Calculated properties

We ran HSE06 ΔSCF on r2SCAN+rVV10 geometries on an N atom (in C8H25N4Ti; bonded to 2 C and Ti; accepting an H bond from O; one of 3 alike) of reacted Ti(NMe2)4 (turned into C8H25N4Ti (with H from the slab, on O)) on hydroxylated (001) surface of anatase TiO₂ with 4.7 terminal OH groups per nm² (adsorbed at a surface density of 0.78 × 10¹⁴ per cm²) (remark: not checked against measurements; the real surface's full reconstruction is left out; other products may be lower) and found that its N 1s binding energy shift relative to N bonded to 2 C and Ti in gas-phase TDMAT is 0.63 eV.